Formula	Symmetry	System	Theory	Calculated lowest direct bandgap [eV]
Pb4Sn3S6Se	Cm	-1% [010] uniaxial strain	r2SCAN	0.365
ordered Mg0.2Cd0.8S0.6Te0.1Se0.3	Pm	under 4 GPa	TASK	2.352